First-principles data

triclinic LiCl2 in No. 2 / DFT-PBEsol / volume 22.6 Å³ per atom
orthorhombic MoCr2Nb2Ta in No. 65, -2.4% isotropic strain within the (010) plane / DFT-HSE06 / density of states within about 0.2 eV of the Fermi level 0.567 states/eV per atom / energy relative to the unstrained cell 26.14 meV/atom / mean in-plane stress, positive in tension -11.80 GPa
Cs2AcLaS3O in Pm / MACE-MPA-0+D3(BJ) (machine-learned potential) / bulk modulus 31 GPa
monoclinic ordered CsK0.5Rb0.5PtC2 in No. 8 / HSE12+SOC / bulk modulus 37 GPa